{"formula": "OH-terminated amorphous HfO2 (6.7 OH nm⁻²)", "case": "tetrakis(dimethylamido)hafnium adsorbed on a full inhibitor layer of pinacolborane (bound by HBpin + H* → BC6H12O2* + H2; 3.3 per nm²), cell footprint 1.19 nm²", "xc": "optB88-vdW//r2SCAN+rVV10", "remark": "not checked against measurements; one patch of a glass that a learned potential made", "energy change on adsorption of the intact molecule (negative if bound) [eV]": -0.94}
{"formula": "(110) face of tungsten with a half monolayer of atomic oxygen adsorbed in threefold hollow positions (2×1 periodicity)", "case": "reaction Ru(EtCp)2 → C14H17Ru* + H* (by C-H scission, with the H going to the surface's O; Ru(EtCp)2 = bis(ethylcyclopentadienyl)ruthenium), 1.13 nm² slab cell, gas phase at 10 Pa", "xc": "transition-state theory on r2SCAN+rVV10", "remark": "this method missed its lab check on sticking probabilities; with estimated vibrations", "log10 of the first-order pre-exponential factor for reaction of the adsorbed species in s⁻¹ at 250 °C": 12.4, "base-10 logarithm of the unimolecular rate constant from the adsorbed state in s⁻¹ at 250 °C": 9.0}
{"formula": "Ru(0001), with a quarter layer of O in hcp hollows (2×2)", "case": "reaction Ru(EtCp)2 → C14H17Ru* + H* (by C-H scission, with the H going to the surface's O; Ru(EtCp)2 = bis(ethylcyclopentadienyl)ruthenium) at a full inhibitor layer of butanethiol (bound by BuSH → C4H9S* + ½ H2; 5.7 per nm²), 1.76 nm² cell, gas at 10 Pa", "xc": "transition-state theory on optB88-vdW//r2SCAN+rVV10", "remark": "not checked against measurements; from a constrained structure, not a true saddle; the final products' energy is unknown; the inhibitors move aside, over an unknown barrier; with estimated vibrations", "log10 of the net rate per site in s⁻¹ at 150 °C, for this reaction in the absence of competing ones": -53.0, "log10 of the net rate per site in s⁻¹ at 250 °C, for this reaction in the absence of competing ones": -43.0, "log10 of the net rate per site in s⁻¹ at 350 °C, for this reaction in the absence of competing ones": -36.3}
{"formula": "clean TiN(100)", "case": "MoCl5 adsorbed on a full inhibitor layer of diethyl sulfide (bound by Et2S → C2H5S* + C2H5*; 2.2 per nm²), 1.78 nm² slab cell, gas phase at 10 Pa", "xc": "transition-state theory on optB88-vdW//r2SCAN+rVV10", "remark": "not checked against measurements; with estimated vibrations", "log10(equilibrium coverage) of the molecularly adsorbed species at 400 °C, as a fraction of sites and with reactions neglected": 0.0}
{"formula": "amorphous SiO2 with 4.1 OH per nm²", "case": "reaction C2F3O2* + H2O → CF3COOH + OH* at a full inhibitor layer of CF3COOH (bound by CF3COOH + OH* → C2O2F3* + H2O; 3.4 per nm²), 1.45 nm² cell, gas at 10 Pa", "xc": "transition-state theory on r2SCAN+rVV10", "remark": "this method missed its lab check on layers' densities and losses; one patch of a glass that a learned potential made; the slab has a lower form; with estimated vibrations", "Arrhenius activation energy for desorption of the gaseous product at 250 °C [eV]": 0.73, "lg(A/s⁻¹), desorption of the gaseous product, T = 250 °C": 17.2, "log10(k_des/s⁻¹) of the gaseous product at 250 °C": 10.2}
{"formula": "clean (100) facet of Cu", "case": "reaction HfCp(NMe2)3 → Hf(C5H5)(NMe2)2* + NMe2* (HfCp(NMe2)3 = (cyclopentadienyl)tris(dimethylamido)hafnium), cell footprint 1.01 nm²", "xc": "rev-vdW-DF2//r2SCAN+rVV10", "remark": "not checked against measurements", "reaction energy with the products still adsorbed and the surface annealed, referenced to the separated reactants [eV]": -1.36}